First-principles data

Q: What does a mean-field microkinetic model on RPBE//rev-vdW-DF2 (worse than guessing on published processes) give for thermal ALD of RhAl on Al/Rh-terminated RhAl(110) from RhCp(CO)2, then Al(N(CH3)2)3, then H2 (doses: 10 Pa for 2 s then 100 Pa for 10 s then 100 Pa for 10 s, with 5 s purges) (remark: this model missed its lab check; the model has no sink for the precursor's carbon, so any that stays limits growth; self-limited growth, off the film's composition)?
A: The net Al growth per cycle (400 °C) is 0.14 atoms/nm² and the net Rh growth per cycle (400 °C) is 2.8 atoms/nm².

Task: estimate the a mean-field microkinetic model on RPBE//rev-vdW-DF2 (worse than guessing on published processes) result for thermal ALD of CoAl on Al/Co-terminated CoAl(110) from Co(iPr-dad)2, then AlH3(N(CH3)3) (doses: 10 Pa for 2 s then 100 Pa for 10 s, with 5 s purges, iPr-dad: 1,4-diisopropyl-1,4-diazabutadiene) (remark: this model missed its lab check; the model has no sink for the precursor's carbon, so any that stays limits growth; the cycles deposit an excess of the co-reactant's metal; the co-reactant alone keeps depositing its own metal).
Answer: net Al growth per cycle (400 °C) 1.1e+07 atoms/nm² and net Co growth per cycle (400 °C) 0.00 atoms/nm²

Q: What does a mean-field microkinetic model on r2SCAN+rVV10//rev-vdW-DF2 (worse than guessing on published processes) give for thermal ALD of RuAl on Al-terminated RuAl(100) from Ru(C6H6)(chd), then Al(N(CH3)2)3, then H2 (doses: 10 Pa for 2 s then 100 Pa for 10 s then 100 Pa for 10 s, with 5 s purges, chd: 1,3-cyclohexadiene) (remark: this model missed its lab check; growth from the precursor alone may be false; the model has no sink for the precursor's carbon, so any that stays limits growth; some by-products' volatility is assumed; no growth of RuAl, with solid C favoured; that may be false, as this functional puts deposition too far uphill)?
A: The net Al growth per cycle (100 °C) is 0.00 atoms/nm² and the net Ru growth per cycle (100 °C) is 0.00 atoms/nm².

Task: estimate the a mean-field microkinetic model on rev-vdW-DF2 (worse than guessing on published processes) result for thermal ALD of CuAl2 on Al-terminated θ-CuAl2(001) from Cu(dmap)2, then Al(CH3CH(CH2)CH3)3 (doses: 10 Pa for 2 s then 100 Pa for 10 s, with 5 s purges, dmap: 1-dimethylamino-2-propoxide) (remark: this model missed its lab check; the precursor already loosens a ligand as it lands; the model has no sink for the precursor's carbon, so any that stays limits growth; saturation is unsure, as dense layers rebuild the surface; no growth of CuAl2, with solid Al2O3 favoured; that may be false, as this functional puts deposition too far uphill; the co-reactant alone keeps depositing its own metal).
Answer: net Al growth per cycle (100 °C) 0.00 atoms/nm² and net Cu growth per cycle (100 °C) 0.00 atoms/nm²

Task: estimate the a mean-field microkinetic model on optB88-vdW//rev-vdW-DF2 (worse than guessing on published processes) result for Al3Ta thermal ALD (Ta((CH3)3CN)(N(CH3)2)3/purge/Al(C2H5)3/purge) on Al-terminated Al3Ta(110) (doses: 10 Pa for 2 s then 100 Pa for 10 s, with 5 s purges) (remark: this model missed its lab check; growth from the precursor alone may be false; the model has no sink for the precursor's carbon, so any that stays limits growth; the cycles deposit an excess of the co-reactant's metal, with solid AlN favoured; the co-reactant alone keeps depositing its own metal).
Answer: net Al growth per cycle (300 °C) 91 atoms/nm² and net Ta growth per cycle (300 °C) 0.044 atoms/nm²

Task: estimate the a mean-field microkinetic model on rev-vdW-DF2 (worse than guessing on published processes) result for thermal ABC-type ALD of NiAl (A = Ni(CH2CHCH2)2, B = AlCl3, C = H2) on Al/Ni-terminated NiAl(110) (doses: 10 Pa for 2 s then 100 Pa for 10 s then 100 Pa for 10 s, with 5 s purges) (remark: this model missed its lab check; growth from the precursor alone may be false; the model has no sink for the precursor's carbon, so any that stays limits growth; self-limited growth, off the film's composition; the precursor alone deposits more if its residues can form a compound).
Answer: net Al growth per cycle (300 °C) 0.72 atoms/nm² and net Ni growth per cycle (300 °C) 2.0 atoms/nm²

Q: What does a mean-field microkinetic model on r2SCAN+rVV10//rev-vdW-DF2 (worse than guessing on published processes) give for three-step thermal ALD of Al3Sc on the Al/Sc-terminated (111) surface of Al3Sc with Sc(acac)3, Al(CH3)2Cl and H2 pulsed in that order (doses: 10 Pa for 2 s then 100 Pa for 10 s then 100 Pa for 10 s, with 5 s purges, acac: acetylacetonate) (remark: this model missed its lab check; the model has no sink for the precursor's carbon, so any that stays limits growth; saturation is unsure, as dense layers rebuild the surface; no growth of Al3Sc, with solid C favoured; that may be false, as this functional puts deposition too far uphill; not yet steady)?
A: The net Al growth per cycle (200 °C) is 0.00 atoms/nm² and the net Sc growth per cycle (200 °C) is 0.00 atoms/nm².

Q: What does a mean-field microkinetic model on rev-vdW-DF2 (worse than guessing on published processes) give for thermal ALD of Al3Ti on Al-terminated Al3Ti(110) from Ti(CH3)2Cp2, then Al(CH3CH(CH2)CH3)3 (doses: 10 Pa for 2 s then 100 Pa for 10 s, with 5 s purges) (remark: this model missed its lab check; the model has no sink for the precursor's carbon, so any that stays limits growth; the cycles deposit an excess of the co-reactant's metal, with solid C favoured; the co-reactant alone keeps depositing its own metal)?
A: The net Al growth per cycle (200 °C) is 1.2 atoms/nm², the net Ti growth per cycle (200 °C) is 0.00 atoms/nm², the net Al growth per cycle (300 °C) is 62 atoms/nm², the net Ti growth per cycle (300 °C) is 0.00 atoms/nm², the net Al growth per cycle (400 °C) is 480 atoms/nm² and the net Ti growth per cycle (400 °C) is 0.0059 atoms/nm².